First-principles data

At the HSE level, ScHfGe4 (Amm2, orthorhombic) shows a D(E) averaged from about 0.2 eV below to about 0.2 eV above E_F of 0.243 states/eV per atom.

At the HSEsol level, the Zr5AlPb2 (101) surface (I4/mcm, tetragonal) (9.9 Å film) shows a WF of 3.64 eV.